When gaseous ZrCl(OMe)2 (name: chlorodimethoxozirconium) is calculated with PBE0-D3(BJ)//ωB97X-D3(BJ) (remark: not checked against measurements), the vertical ionization potential is 6.70 eV, the adiabatic ionization energy is 6.46 eV, the EA_v is 0.40 eV, the electron affinity (adiabatic) is 0.47 eV and the negative-ion vertical detachment energy is 0.48 eV.
When gaseous AlH2(vinyl) (name: dihydrido(vinyl)aluminium) is calculated with PBE0-D3(BJ)//ωB97X-D3(BJ) (remark: not checked against measurements), the vertical ionization potential is 10.21 eV, the adiabatic ionization energy is 9.21 eV, the electron affinity (adiabatic) is 0.43 eV and the negative-ion vertical detachment energy is 0.99 eV.
We ran r²SCAN-D4//ωB97X-D3(BJ) on gaseous ZnCl(NMe2) (name: chloro(dimethylamido)zinc) (remark: not checked against measurements) and found that its vertical ionization potential is 7.86 eV, its adiabatic ionization energy is 7.70 eV, its electron affinity (adiabatic) is 0.71 eV and its negative-ion vertical detachment energy is 1.97 eV.
We ran PBE0-D3(BJ)//ωB97X-D3(BJ) on gaseous SiF(OH)3 (name: fluorotrihydroxysilane) (remark: not checked against measurements) and found that its vertical ionization potential is 11.90 eV and its adiabatic ionization energy is 11.17 eV.
We ran ωB97M-V//ωB97X-D3(BJ) on gaseous SnMe3(CF3) (name: trimethyl(trifluoromethyl)tin) (remark: not checked against measurements) and found that its vertical ionization potential is 10.31 eV and its adiabatic ionization energy is 9.07 eV.
We ran PBE0-D3(BJ)//ωB97X-D3(BJ) on gaseous MoO2Cl(NMe2) (name: chloro(dimethylamido)dioxomolybdenum) (remark: not checked against measurements) and found that its vertical ionization potential is 9.49 eV, its adiabatic ionization energy is 8.98 eV, its EA_v is 0.65 eV, its electron affinity (adiabatic) is 1.62 eV and its negative-ion vertical detachment energy is 2.58 eV.
We ran r²SCAN-D4//ωB97X-D3(BJ) on gaseous SiF3(OPh) (name: trifluoro(phenoxy)silane) (remark: not checked against measurements) and found that its vertical ionization potential is 8.98 eV and its adiabatic ionization energy is 8.61 eV.
When gaseous AlMe2 (name: dimethylaluminium) is calculated with ωB97M-V//ωB97X-D3(BJ) (remark: not checked against measurements), the vertical ionization potential is 6.86 eV, the EA_v is 0.62 eV, the electron affinity (adiabatic) is 0.93 eV and the negative-ion vertical detachment energy is 1.14 eV.
When gaseous GeMe(NH2)3 (name: triamino(methyl)germane) is calculated with CCSD(T)//ωB97X-D3(BJ) (remark: not checked against measurements), the vertical ionization potential is 9.12 eV and the adiabatic ionization energy is 8.48 eV.
When gaseous AlCl2(NCO) (name: dichloro(isocyanato)aluminium) is calculated with CCSD(T)//ωB97X-D3(BJ) (remark: not checked against measurements), the vertical ionization potential is 11.51 eV, the adiabatic ionization energy is 11.06 eV, the electron affinity (adiabatic) is 1.41 eV and the negative-ion vertical detachment energy is 2.71 eV.
We ran PBE0-D3(BJ)//ωB97X-D3(BJ) on gaseous SnCl3(OSiH3) (name: trichloro(siloxo)tin) (remark: not checked against measurements) and found that its vertical ionization potential is 11.00 eV, its EA_v is 1.19 eV, its electron affinity (adiabatic) is 2.45 eV and its negative-ion vertical detachment energy is 3.75 eV.
We ran r²SCAN-D4//ωB97X-D3(BJ) on gaseous MoMeF4 (name: tetrafluoro(methyl)molybdenum) (remark: not checked against measurements) and found that its vertical ionization potential is 9.19 eV, its EA_v is 1.54 eV, its electron affinity (adiabatic) is 2.47 eV and its negative-ion vertical detachment energy is 3.01 eV.
We ran r²SCAN-D4//ωB97X-D3(BJ) on gaseous GeMe (name: methylgermanium) (remark: not checked against measurements) and found that its vertical ionization potential is 7.19 eV, its adiabatic ionization energy is 7.12 eV, its EA_v is 0.90 eV, its electron affinity (adiabatic) is 0.96 eV and its negative-ion vertical detachment energy is 1.01 eV.
When gaseous Cu(CO)2 (name: dicarbonylcopper) is calculated with PBE0-D3(BJ)//ωB97X-D3(BJ) (remark: not checked against measurements), the vertical ionization potential is 6.40 eV, the adiabatic ionization energy is 6.25 eV, the EA_v is 0.84 eV, the electron affinity (adiabatic) is 0.94 eV and the negative-ion vertical detachment energy is 1.03 eV.
We ran CCSD(T)//ωB97X-D3(BJ) on gaseous Ru(CO) (name: carbonylruthenium) (remark: not checked against measurements) and found that its vertical ionization potential is 7.70 eV, its adiabatic ionization energy is 7.53 eV and its EA_v is 1.21 eV.
When gaseous BMe(NEtMe) (name: (ethylmethylamido)(methyl)boron) is calculated with B2GP-PLYP-D3(BJ)//ωB97X-D3(BJ) (remark: not checked against measurements), the vertical ionization potential is 6.85 eV and the adiabatic ionization energy is 5.48 eV.
When gaseous GeH3Et (name: ethylgermane) is calculated with CCSD(T)//ωB97X-D3(BJ) (remark: not checked against measurements), the vertical ionization potential is 10.64 eV and the adiabatic ionization energy is 9.54 eV.
We ran PBE0-D3(BJ)//ωB97X-D3(BJ) on gaseous AsH2Me (name: methylarsine) and found that its vertical ionization potential is 9.57 eV and its adiabatic ionization energy is 8.91 eV.
We ran PBE0-D3(BJ)//ωB97X-D3(BJ) on gaseous OsMe2 (name: dimethylosmium) (remark: not checked against measurements) and found that its vertical ionization potential is 7.39 eV, its adiabatic ionization energy is 7.38 eV, its EA_v is 0.67 eV, its electron affinity (adiabatic) is 0.97 eV and its negative-ion vertical detachment energy is 1.91 eV.
We ran ωB97M-V//ωB97X-D3(BJ) on gaseous GaMe(NH3) (name: ammine(methyl)gallium) (remark: not checked against measurements) and found that its vertical ionization potential is 7.00 eV and its adiabatic ionization energy is 6.68 eV.
When gaseous Hf(NMe2)2(OiPr) (name: bis(dimethylamido)(isopropoxo)hafnium) is calculated with ωB97M-V//ωB97X-D3(BJ) (remark: not checked against measurements), the vertical ionization potential is 5.63 eV, the adiabatic ionization energy is 5.38 eV, the EA_v is 0.08 eV, the electron affinity (adiabatic) is 0.20 eV and the negative-ion vertical detachment energy is 0.39 eV.
When gaseous RhCp(chd) (name: (1,3-cyclohexadiene)(cyclopentadienyl)rhodium) is calculated with PBE0-D3(BJ)//ωB97X-D3(BJ) (remark: not checked against measurements), the vertical ionization potential is 7.09 eV and the adiabatic ionization energy is 6.58 eV.
We ran B2GP-PLYP-D3(BJ)//ωB97X-D3(BJ) on gaseous GaMe2(OPh) (name: dimethyl(phenoxo)gallium) (remark: not checked against measurements) and found that its vertical ionization potential is 8.09 eV, its adiabatic ionization energy is 7.62 eV, its electron affinity (adiabatic) is 0.40 eV and its negative-ion vertical detachment energy is 1.47 eV.
When gaseous SnMe3I (name: iodotrimethyltin) is calculated with r²SCAN-D4//ωB97X-D3(BJ) (remark: not checked against measurements), the vertical ionization potential is 8.65 eV, the adiabatic ionization energy is 8.52 eV and the electron affinity (adiabatic) is 0.66 eV.
When gaseous ZrCl2I (name: dichloroiodozirconium) is calculated with B2GP-PLYP-D3(BJ)//ωB97X-D3(BJ), the vertical ionization potential is 7.77 eV.
When gaseous Nb(O)Me (name: methyloxoniobium) is calculated with r²SCAN-D4//ωB97X-D3(BJ) (remark: not checked against measurements), the vertical ionization potential is 7.43 eV, the adiabatic ionization energy is 7.37 eV and the EA_v is 0.81 eV.
We ran ωB97M-V//ωB97X-D3(BJ) on gaseous Sn(OH)3 (name: trihydroxotin) (remark: not checked against measurements) and found that its vertical ionization potential is 9.10 eV, its adiabatic ionization energy is 8.07 eV, its EA_v is 2.20 eV, its electron affinity (adiabatic) is 3.00 eV and its negative-ion vertical detachment energy is 3.58 eV.
We ran B2GP-PLYP-D3(BJ)//ωB97X-D3(BJ) on gaseous CoCl2(tmeda) (name: dichloro(tetramethylethylenediamine)cobalt) (remark: not checked against measurements) and found that its vertical ionization potential is 8.15 eV, its adiabatic ionization energy is 7.86 eV, its EA_v is 0.49 eV, its electron affinity (adiabatic) is 0.72 eV and its negative-ion vertical detachment energy is 0.98 eV.
We ran PBE0-D3(BJ)//ωB97X-D3(BJ) on gaseous c-C4H7F (name: fluorocyclobutane) and found that its vertical ionization potential is 10.91 eV and its adiabatic ionization energy is 9.75 eV.
When gaseous GaMe2Ph (name: dimethyl(phenyl)gallium) is calculated with ωB97M-V//ωB97X-D3(BJ) (remark: not checked against measurements), the vertical ionization potential is 8.99 eV, the adiabatic ionization energy is 8.51 eV, the electron affinity (adiabatic) is 0.06 eV and the negative-ion vertical detachment energy is 0.82 eV.
When gaseous CF3OH (name: trifluoromethanol) is calculated with ωB97M-V//ωB97X-D3(BJ), the vertical ionization potential is 13.70 eV and the adiabatic ionization energy is 12.83 eV.
We ran B2GP-PLYP-D3(BJ)//ωB97X-D3(BJ) on gaseous Lu(OH)2 (name: dihydroxolutetium) (remark: not checked against measurements) and found that its vertical ionization potential is 6.15 eV, its adiabatic ionization energy is 6.11 eV, its EA_v is 0.77 eV, its electron affinity (adiabatic) is 0.87 eV and its negative-ion vertical detachment energy is 0.85 eV.